DFT results

[transition-state theory on r²SCAN+rVV10] pristine W(110), H2O adsorbed on a full inhibitor layer of trimethoxy(phenyl)silane (bound by SiPh(OMe)3 → SiC9H13O3* + ½ H2; 1.3 per nm²), surface cell area 1.48 nm², p = 10 Pa (remark: this method missed its lab check on layers' densities and losses; includes a rearrangement of the surface; some of the layer's molecules broke further as it was packed): log10(θ) at adsorption-desorption equilibrium for the intact molecule, 250 °C, reactions ignored = -3.7